{"compound": "tetragonal calcium chromium nickel oxide Ca5CrNi2O8", "space_group": "P4/mmm, #123", "method": "HSE06", "electronic DOS in a window of about ±0.4 eV centered on the Fermi energy [states/eV per atom]": 0.117, "spin polarization P close to the Fermi level [%]": -41.96, "maximum site-projected spin moment [μB]": 2.803}
{"compound": "tetragonal U2RuGa8 intermetallic", "space_group": "P4/mmm, #123", "method": "HSE06", "remark": "not the ground state", "electronic DOS in a window of about ±0.4 eV centered on the Fermi energy [states/eV per atom]": 0.317, "spin polarization P close to the Fermi level [%]": -3.24}
{"compound": "InSbTe3", "space_group": "Cm", "method": "r2SCAN+D3(BJ)", "electronic DOS in a window of about ±0.4 eV centered on the Fermi energy [states/eV per atom]": 0.139, "E − E(Cmc21 ordering) [meV atom⁻¹]": 6.888}
{"compound": "cubic TiAg intermetallic", "space_group": "Fd-3m, #227", "method": "HSE12s", "electronic DOS in a window of about ±0.4 eV centered on the Fermi energy [states/eV per atom]": 0.580, "spin polarization P close to the Fermi level [%]": 21.26, "maximum site-projected spin moment [μB]": 1.641}
{"compound": "trigonal cadmium rhodium fluoride CdRhF6", "space_group": "P-31c, #163", "method": "GAM", "electronic DOS in a window of about ±0.4 eV centered on the Fermi energy [states/eV per atom]": 0.557, "spin polarization P close to the Fermi level [%]": -75.95, "maximum site-projected spin moment [μB]": 0.679}
{"compound": "trigonal S2 Se5 Te1 Zr4", "space_group": "P3m1, #156", "system": "ε_biax = +1.5% in the (0001) plane, all other strains zero", "method": "LDA", "remark": "doubtful", "electronic DOS in a window of about ±0.4 eV centered on the Fermi energy [states/eV per atom]": 0.268}
{"compound": "CoIn2", "space_group": "Fddd", "system": "at 7.5 GPa", "method": "HSE06", "electronic DOS in a window of about ±0.4 eV centered on the Fermi energy [states/eV per atom]": 0.444}
{"compound": "C8H8BrNTe2", "space_group": "P21", "method": "EV93", "electronic DOS in a window of about ±0.4 eV centered on the Fermi energy [states/eV per atom]": 0.096}
{"compound": "ZrCoGe", "space_group": "Pnma", "system": "-1% uniaxial strain along [010]", "method": "HISS", "electronic DOS in a window of about ±0.4 eV centered on the Fermi energy [states/eV per atom]": 0.454}
{"compound": "trigonal hafnium niobium telluride Hf2NbTe6", "space_group": "P-31c, #163", "method": "r2SCAN+D3(BJ)", "electronic DOS in a window of about ±0.4 eV centered on the Fermi energy [states/eV per atom]": 0.512, "energy per atom referenced to the P-31m-ordered phase with 67% unlike pairs [meV atom⁻¹]": 0.336}
{"compound": "monoclinic tin titanium selenide SnTiSe4", "space_group": "C2, #5", "method": "r2SCAN", "electronic DOS in a window of about ±0.4 eV centered on the Fermi energy [states/eV per atom]": 0.233}
{"compound": "cubic cadmium chromium telluride CdCr2Te4", "space_group": "Fd-3m, #227", "method": "PBEsol", "electronic DOS in a window of about ±0.4 eV centered on the Fermi energy [states/eV per atom]": 0.200, "spin polarization P close to the Fermi level [%]": 54.55, "maximum site-projected spin moment [μB]": 2.996}
{"compound": "monoclinic Cu4 Ge1 Sn1 Te6", "space_group": "Cm, #8", "system": "ε = +1% along [010], all other strain components zero", "method": "r2SCAN", "electronic DOS in a window of about ±0.4 eV centered on the Fermi energy [states/eV per atom]": 0.194, "strain energy [meV atom⁻¹]": 0.706, "uniaxial stress (+ tensile, − compressive) [GPa]": 0.928}
{"compound": "Sn2As2Te5", "space_group": "P3m1", "system": "P3m1 order with 21% unlike pairs", "method": "r2SCAN+rVV10", "electronic DOS in a window of about ±0.4 eV centered on the Fermi energy [states/eV per atom]": 0.175, "energy per atom referenced to the P-3m1-ordered phase with 29% unlike pairs [meV atom⁻¹]": 0.280}
{"compound": "orthorhombic Ge3 Nb1 O8", "space_group": "Cmmm, #65", "method": "HSE06", "electronic DOS in a window of about ±0.4 eV centered on the Fermi energy [states/eV per atom]": 0.124}
{"compound": "orthorhombic Pt3Ir2Al intermetallic", "space_group": "Cmmm, #65", "method": "vdW-DF-cx", "electronic DOS in a window of about ±0.4 eV centered on the Fermi energy [states/eV per atom]": 1.010}
{"compound": "orthorhombic Bi1 C2 Sb3 Y8", "space_group": "Amm2, #38", "method": "PBEsol", "electronic DOS in a window of about ±0.4 eV centered on the Fermi energy [states/eV per atom]": 0.695, "Voigt–Reuss–Hill shear modulus [GPa]": 32.55, "E_VRH [GPa]": 84.86, "VRH Poisson's ratio": 0.303, "longitudinal wave speed cL in a polycrystal [km/s]": 4.314, "polycrystalline shear wave velocity [km/s]": 2.292}
{"compound": "U2Ni3Al", "space_group": "P63/mmc", "method": "OFR2", "electronic DOS in a window of about ±0.4 eV centered on the Fermi energy [states/eV per atom]": 1.343, "spin polarization P close to the Fermi level [%]": 11.53, "maximum site-projected spin moment [μB]": 1.124}
{"compound": "TiW3S7Se", "space_group": "P3m1", "method": "r2SCAN+D3(BJ)", "electronic DOS in a window of about ±0.4 eV centered on the Fermi energy [states/eV per atom]": 0.158}
{"compound": "hexagonal La3 Sb2 Te1", "space_group": "P6_3/mmc, #194", "method": "PBEsol", "electronic DOS in a window of about ±0.4 eV centered on the Fermi energy [states/eV per atom]": 0.399}
{"compound": "triclinic Al3 Ge1 Sc2 Si1", "space_group": "P-1, #2", "system": "P-1 ordering, 100% unlike pairs", "method": "LDA", "electronic DOS in a window of about ±0.4 eV centered on the Fermi energy [states/eV per atom]": 0.311}
{"compound": "orthorhombic Au7AgCoSn3 intermetallic", "space_group": "Imm2, #44", "method": "HSE06", "remark": "doubtful", "electronic DOS in a window of about ±0.4 eV centered on the Fermi energy [states/eV per atom]": 0.274, "spin polarization P close to the Fermi level [%]": -9.21}
{"compound": "trigonal CuPdAu7 intermetallic", "space_group": "P-31m, #162", "method": "AM05", "electronic DOS in a window of about ±0.4 eV centered on the Fermi energy [states/eV per atom]": 0.360}
{"compound": "tetragonal Fe2ZnGa intermetallic", "space_group": "I4/mmm, #139", "method": "r2SCAN", "electronic DOS in a window of about ±0.4 eV centered on the Fermi energy [states/eV per atom]": 0.408, "maximum site-projected spin moment [μB]": 2.658}